Formula & Symmetry & System & Method & Remark & Result & experimental value \\
\hline
Pb2BiTaO6 & P4/mmm & - & LDA & - & density of states within about 0.2 eV of the Fermi level 0.181 states/eV per atom & - \\
mitrofanovite Pt3Te4 & - & - & LDA & - & density of states within about 0.2 eV of the Fermi level 0.336 states/eV per atom & - \\
Hf3N2 & R3m & -0.75% (0001) biaxial strain & PBEsol & - & density of states within about 0.2 eV of the Fermi level 0.564 states/eV per atom; energy relative to the unstrained cell 1.812 meV/atom; mean in-plane stress, positive in tension -3.115 GPa & - \\
CrZrCN & R3m & - & PBE & not the ground state & density of states within about 0.2 eV of the Fermi level 0.533 states/eV per atom; mean Fermi velocity 3.181 10⁵ m/s; spin polarisation near the Fermi level 50.82 %; largest spin moment on one atom 2.132 μB & - \\
AgCu5Sn2 & Pm & - & PBE & doubtful & density of states within about 0.2 eV of the Fermi level 0.275 states/eV per atom & - \\
LiSb2GaSe5 & P3m1 & - & PBE+D3(BJ) & - & density of states within about 0.2 eV of the Fermi level 0.213 states/eV per atom & - \\
Ti4C2Ge & R3m & - & r²SCAN+rVV10 & doubtful & density of states within about 0.2 eV of the Fermi level 0.506 states/eV per atom & - \\
Rh3Si2 & P-3m1 & +1.5% biaxial strain in the (10-10) plane & PBEsol & - & density of states within about 0.2 eV of the Fermi level 0.254 states/eV per atom; energy relative to the unstrained cell 5.797 meV/atom; mean in-plane stress, positive in tension 4.587 GPa & - \\
SnZrGe2 & P-4m2 & - & RPBE & doubtful & density of states within about 0.2 eV of the Fermi level 0.184 states/eV per atom & - \\
ZrTaCN & P4/mmm & -0.8% uniaxial strain along [001] & LDA & - & density of states within about 0.2 eV of the Fermi level 0.327 states/eV per atom; mean Fermi velocity 8.764 10⁵ m/s & - \\
1T-WS2 & P-3m1 & - & rev-vdW-DF2 & - & density of states within about 0.2 eV of the Fermi level 0.400 states/eV per atom; mean Fermi velocity 4.320 10⁵ m/s; shear modulus (Hill average) 35.52 GPa; Young's modulus (Hill average) 86.62 GPa; energy relative to the R3m structure 290.6 meV/atom; Poisson's ratio (Hill average) 0.219 & WS2 (P63/mmc): Young's modulus = 302.4 GPa (monolayer) \\
Zn2Sn2C3 & R3m & in the unit cell of Zn2Ge2C3 & PBE & - & density of states within about 0.2 eV of the Fermi level 0.152 states/eV per atom & - \\
Zr3Nb3C4 & P3m1 & - & PBEsol & doubtful & density of states within about 0.2 eV of the Fermi level 0.598 states/eV per atom & - \\
Ta4MoS10 & - & sheet, +3.2% biaxial strain in its plane & PBE & - & density of states within about 0.2 eV of the Fermi level 0.541 states/eV per atom; energy relative to the unstrained cell 29.59 meV/atom; mean in-plane stress, positive in tension 4.404 N/m & - \\
InGaPSb & R3m & uniaxially strained by -2.4% along [0001] & PBEsol & - & density of states within about 0.2 eV of the Fermi level 0.140 states/eV per atom & - \\
Cu3Au-type TaIr3 & - & +0.75% (001) biaxial strain & r2SCAN & - & density of states within about 0.2 eV of the Fermi level 0.318 states/eV per atom; mean Fermi velocity 6.547 10⁵ m/s; energy relative to the unstrained cell 3.115 meV/atom; mean in-plane stress, positive in tension 4.449 GPa & - \\